First-principles data

- C dangling bond (backed by three Si, a C adatom over a second-layer C) with added H near the interface of nitrided SiO2 on the polar faces of 4H-SiC, 0.4 Å into the amorphous SiO2 from interface 1, the Si face, (0001), of 4H-SiC against nitrided SiO2: HSE06 (remark: one site in one model; a lower structure may be missing; this method missed its lab check) binding energy of H (positive for bound) referenced to the H interstitial 4.9 Å deep in 4H-SiC, E_F at midgap of 4H-SiC 3.58 eV, H binding energy, interstitial reference 4.9 Å into the 4H-SiC (positive = bound), n-type limit with E_F at the 4H-SiC CBM 3.40 eV